{"compound": "MnGe2", "space_group": "I4/mcm", "method": "DFT-r2SCAN", "DOS within ~0.2 eV of EF [states/eV per atom]": 0.429, "spin polarization near the Fermi level [%]": -16.24, "maximum spin magnetic moment on a single atom [μ_B]": 2.513}
{"compound": "AgVO₃", "space_group": "C2/m, no. 12", "system": "constrained to the AgTaO₃ lattice", "method": "DFT-PBEsol", "median optical excitation energy [eV]": 4.411}
{"compound": "Ba₂NiP₂", "space_group": "I4/mmm, no. 139", "method": "DFT-HSE06", "remark": "doubtful", "calculated band-gap energy [eV]": 0.86}
{"compound": "MgTi₂TaO₆", "space_group": "R3, no. 146", "system": "-1.6% isotropic strain within the (0001) plane", "method": "DFT-r2SCAN", "ΔE vs. the undeformed cell [meV/atom]": 5.244, "mean in-plane stress (negative in compression) [GPa]": -4.852}
{"compound": "MgTl₂Se₄", "space_group": "P4̄2m, no. 111", "method": "TPSSh", "calculated smallest direct gap [eV]": 0.943}
{"compound": "Hf₅Ga₂B₃", "space_group": "R3̄m, no. 166", "method": "MACE-MPA-0 (machine-learned potential)", "bulk modulus K [GPa]": 105}
{"compound": "Fe5CoNi", "space_group": "Cm", "method": "PBEsol+DMFT", "maximum PM-phase persistent d-shell moment [μ_B]": 2.181, "max. d-shell μ_inst [μ_B]": 2.552}
{"compound": "PbZrO₃", "space_group": "R3̄, no. 148", "system": "uniaxial strain ε = +0.5% along [0001]", "method": "DFT-r2SCAN", "hole effective mass mh* harmonically averaged over directions [m_0]": 0.818, "ΔE vs. the undeformed cell [meV/atom]": -0.057, "σ (uniaxial, tension positive) [GPa]": 0.046}
{"compound": "TiNbO₄", "space_group": "I4̄m2, no. 119", "system": "shear strain of +2.25% between the [100] and [001] directions", "method": "DFT (LDA)", "remark": "doubtful", "ΔE vs. the undeformed cell [meV/atom]": 0.581, "shear component of the stress tensor [GPa]": 0.714}
{"compound": "C₁₈H₁₄O₂Te₂", "space_group": "P1̄, no. 2", "method": "rVV10", "atomic volume [Å3/atom]": 11.5}
{"compound": "Hf2ZrTiN4", "space_group": "C2/m", "system": "+3% biaxial strain in the (100) plane, other dimensions held", "method": "PET-MAD-S 1.6 (machine-learned potential)", "ΔE vs. the undeformed cell [meV/atom]": 29.61, "mean in-plane stress (negative in compression) [GPa]": 13.18}
{"compound": "TiPt₇", "space_group": "P6̄m2, no. 187", "method": "DFT-r2SCAN", "density ρ [g cm⁻³]": 19.23, "average distance from each atom to its closest neighbor [Å]": 2.756, "cell length a [Å]": 5.530, "lattice parameter c [Å]": 4.608, "average of the 12 shortest interatomic distances from the Pt site [Å]": 2.784}
{"compound": "Fe3As2O8", "space_group": "P-1", "system": "+2% biaxial strain in the (001) plane", "method": "DFT-PBEsol", "atomic volume [Å3/atom]": 12.6}
{"compound": "NaAlSe₂", "space_group": "I4/mcm, no. 140", "method": "DFT-r2SCAN", "G_VRH [GPa]": 13.66, "aggregate Young's modulus Y (VRH) [GPa]": 35.92, "elastic stiffness constant C11 [GPa]": 37.67, "elastic stiffness constant C12 [GPa]": 33.03, "elastic stiffness constant C13 [GPa]": 11.27}
{"compound": "Sr4Pd8Bi3Sb", "space_group": "Fmm2", "method": "PET-OMAD-S (machine-learned potential)", "atomic volume [Å3/atom]": 23.6}
{"compound": "CuGeF₄", "space_group": "C2/c, no. 15", "method": "PBE0", "maximum spin magnetic moment on a single atom [μ_B]": 0.826}